Simulation summary

| formula | space group | case | theory | remark | result | measured |
|---|---|---|---|---|---|---|
| ZnSe | R3m | (11-20) surface, 4.0 Å film | HISS | doubtful: it includes the strain energy of another functional's geometry | surface energy σ 0.31 J/m2 | ZnSe (F-43m): surface energy 0.6 J/m² ((110) face, fracture energy, fracture experiments) |
| Mg6S5Se | C2/m | As substituting for Se, 1 in 6 | HSE06 | - | energy of substitution 3.05 eV | - |
| Na2ScCrSe4 | P2/m | Cd substituting for Cr, 1 in 4 | GAM | doubtful: the moment doesn't fit the electron count, so bands are partly filled on this k-mesh | theoretical largest energy gap near the Fermi level 0.483 eV; theoretical highest occupied to lowest unoccupied eigenvalue gap 0.000 eV | - |
| orthorhombic Zn5Cd3Se8 | No. 25 | neutral cadmium vacancy (V_Cd) (site 1 of 3), supercell size: 32 atoms | r2SCAN | - | mean outward relaxation of the nearest neighbours around the defect -0.199 Å; largest atomic shift in the host crystal 0.236 Å | - |
| hexagonal HCoOCl | No. 186 | (11-20)-oriented surface, thickness t = 8.2 Å | HISS | - | theoretical Eg 5.60 eV | - |
| cubic CoIrTiSc | No. 216 | neutral scandium on the iridium site (Sc_Ir), supercell size: 32 atoms, reference: pure elements | r2SCAN | doubtful | formation enthalpy 3.87 eV | - |
| monoclinic Ni2PdCoFe2 | No. 12 | - | EAM (force field) | - | Hill shear modulus 37.47 GPa; aggregate Young's modulus Y (VRH) 103.9 GPa; Hill-averaged Poisson ratio 0.386; longitudinal acoustic velocity (polycrystalline average) 4.699 km/s; transverse elastic wave velocity in the polycrystal 2.025 km/s; θD from elastic constants 297.9 K | - |
| triclinic PdMnO4 | No. 2 | - | HSE06 | - | theoretical largest energy gap near the Fermi level 1.312 eV; theoretical highest occupied to lowest unoccupied eigenvalue gap 1.312 eV; largest atomic spin magnetic moment 2.659 Bohr magnetons | - |
| trigonal Ga2Ni2LaMg | No. 164 | - | vdW-DF-C09 | doubtful: it includes the strain energy of another functional's geometry | formation energy per atom -0.45 eV per atom | - |
| triclinic GaAl3La4O12 | No. 2 | - | HSE06 | - | highest phonon frequency at q = 0 for the cell used in the calculation 762.8 cm⁻¹ | - |
| orthorhombic RhPbBaGe2 | No. 42 | - | r2SCAN | - | K0 76 GPa | - |
| In3Ga2P5 | Imm2 | neutral Cu interstitial, 30-atom cell, from the pure elements | MACE-MPA-0 (machine-learned potential) | - | formation enthalpy 1.33 eV | - |
| rhombohedral Y3Ca5S8 | No. 166 | - | r2SCAN | - | a 7.916 Å; lattice constant c 19.54 Å | - |
| Hf4CuZn3 | P4/mmm | (110) surface, 4.6 Å film | HSE06 | - | E_vac − EF 3.99 eV | - |
| MgSn2 | C2/m | - | MACE-MPA-0 (machine-learned potential) | doubtful: it relaxed to a cell whose proportions differ from the given one's by over 8% | V/N 25.4 Å^3/atom | - |
| tetragonal Ni2FeMn3 | No. 123 | (110)-oriented surface, thickness t = 6.0 Å | PBEsol | doubtful | density of states within about 0.2 eV of the Fermi energy 0.846 states/eV per atom; spin polarization near EF 9.46 %; largest atomic spin magnetic moment 3.632 Bohr magnetons | - |
| hexagonal CoRuTa | No. 194 | - | r2SCAN | - | lowest zone-center optical phonon frequency (negative if imaginary) 93.11 cm⁻¹ | - |
| monoclinic In5Rh2 | No. 12 | neutral indium vacancy (V_In) (14-fold site), supercell size: 28 atoms | r2SCAN | - | mean outward relaxation of the nearest neighbours around the defect -0.041 Å; largest atomic shift in the host crystal 0.371 Å | - |
| Zn2Cd3S5 | - | (100)-oriented film, approximately 8 Å thick, {110} in cubic notation | PBEsol | - | theoretical direct gap Eg,dir 1.890 eV | - |
| tetragonal MnMoNbTa | No. 99 | (110)-oriented surface, thickness t = 13.2 Å | r²SCAN+rVV10 | doubtful: the cells may be in different spin or electronic states, so their differences needn't come from the stated change | E_vac − EF 4.63 eV | - |
| α-cristobalite germanium(IV) oxide | No. 92 | cobalt on the germanium site (Co_Ge), substituted fraction x = 1/8 | SCAN+rVV10 | - | total spin moment ms of the cell 5 Bohr magnetons; largest atomic spin magnetic moment 3.208 Bohr magnetons | - |
| hexagonal Al3AgTa2 | No. 194 | - | SevenNet-0 (machine-learned potential) | - | lowest zone-center optical phonon frequency (negative if imaginary) 49.35 cm⁻¹ | - |
| monoclinic Sr6S5Se | No. 12 | (010)-oriented surface, thickness t = 12.7 Å | HSE06 | - | EA 1.62 eV | - |
| monoclinic Sc6P2As3Sb | No. 12 | - | PBEsol | - | V/N 20.0 Å^3/atom | - |